Simulation summary

NbB(010) (Cmcm)/InGaAs2(100) (P-4m2) [zincblende (110)], coincidence cell 2
functional: r2SCAN+rVV10
remark: this method failed a lab check: work of separation
work of separation: 2.95 J/m²

Ba4As2O(110) (I4/mmm)/SnO2(110) (P4_2/mnm)
functional: r2SCAN+rVV10
work of separation: 1.02 J/m²
shortest distance across: 2.54 Å
interface dipole: -3.38 eV

Ga4GeO8(201) (C2/m)/BeS(110) (F-43m)
functional: r2SCAN+rVV10
work of separation: 0.750 J/m²
shortest distance across: 1.56 Å
interface dipole: -0.360 eV

Er(10-10) (P6_3/mmc)/SiGe(110) (F-43m)
functional: r2SCAN+rVV10
remark: this method failed a lab check: work of separation
work of separation: 3.04 J/m²

TiO2(110) (P4_2/mnm)/MoTe2(0001) (P6_3/mmc), coincidence cell 2
functional: r2SCAN+rVV10
work of separation: 0.304 J/m²
shortest distance across: 3.18 Å
interface dipole: 0.323 eV

In(001) (I4/mmm)/Ni3P(110) (I-4), coincidence cell 2
functional: r2SCAN+rVV10
work of separation: 1.91 J/m²
shortest distance across: 2.50 Å
contact potential: -0.800 eV

CaZrO3(001) (Pnma)/CaPtF6(01-12) (R-3)
functional: r2SCAN+rVV10
work of separation: 0.999 J/m²
shortest distance across: 2.24 Å
interface dipole: -1.04 eV

La3TaO7(110) (Cmcm)/La2O3(0001) (P-3m1)
functional: r2SCAN+rVV10
work of separation: 1.24 J/m²
shortest distance across: 2.24 Å
interface dipole: -1.20 eV